Crystal  Functional  Remark  Result
interface of Ge with Al0.875Ga0.125As on a (110) GaAs substrate  HSE06 + SOC  this method failed a lab check: barrier for electrons  CBO (Al0.875Ga0.125As − Ge) 0.081 eV
cubic ZrO2(110) (distorted by relaxation) on a hexagonal WC(11-20) substrate  r2SCAN+rVV10  it rests on a soft mode; an idealized interface; this method failed its lab check  relaxed-ion interfacial 1/C -0.3 m²/F; excess equivalent oxide thickness Δteq with ions relaxed in the field -0.1 Å
Fm-3m Pd(100) on R3c LiNbO3(11-20)  r2SCAN+rVV10 with HSE06 band edges  this method failed a lab check: a barrier's change between two metals on one substrate  barrier height ΦBn 1.65 eV; barrier height ΦBp 3.39 eV
hexagonal Mg(0001) on a cubic V3Sb(100) substrate  r2SCAN+rVV10  -  interface separation energy 1.78 J/m2; closest atomic contact across the interface 2.61 Å; interfacial contact potential 0.28 eV